Simulation summary

Compound  Space group  System  Method  Remark  Result  observed
Cr3Si-type Nb3Sb  -  under biaxial strain of -3.6% in the (001) plane  DFT (LDA)  -  lowest optical phonon at the zone centre (negative if imaginary) 113.8 cm⁻¹  -
MnTe  #194  under biaxial strain of +0.5% in the (11-20) plane  DFT (LDA)  -  net moment 0.00 μB/atom  -
Ge3Si3N8  Pm  -3% biaxial strain in the (001) plane  PBE+D3(BJ)  doubtful  hole mass (harmonic mean over directions) 5.091 m_e  -
A15 Nb3Rh  -  -  DFT-PBEsol  -  energy of formation -0.28 eV/atom  -
Te  Pm-3m  +1% biaxial strain in the (001) plane  DFT (LDA)  doubtful  energy relative to the unstrained cell 1.982 meV/atom  -
In4P3Cl3  #2  under biaxial strain of +2% in the (001) plane  PBE+D3(BJ)  -  density of states within about 0.2 eV of the Fermi level 0.384 states/eV per atom; energy relative to the unstrained cell 3.695 meV/atom; mean in-plane stress, positive in tension 1.241 GPa  -
Bi2RuFeO6  #146  (0001) plane strained biaxially by -1.5%, remaining dimensions unchanged  DFT-PBEsol  -  net moment 0.39 μB/atom  -
BaO6BrCl  Cc  -  MACE-MPA-0+D3(BJ) (machine-learned potential)  without LO-TO splitting  top optical phonon 914 cm-1  -
LiNiO6Cl  P312  -  PET-MAD-S 1.6 (machine-learned potential)  -  volume 9.4 Å³/atom  -
MgCaCl2Br2  #8  -  PBE+D3(BJ)  -  volume 27.0 Å³/atom  -
TiO2  #60  at the lattice parameters of SnO2  DFT-PBE  -  calculated smallest direct gap 2.215 eV  unstrained TiO2 (anatase, I41/amd): smallest direct gap = 3.5 eV
CdZnTe2  P3m1  -1% biaxial strain in the (0001) plane  bond-order (force field)  -  lowest optical phonon at the zone centre (negative if imaginary) 61.79 cm⁻¹  -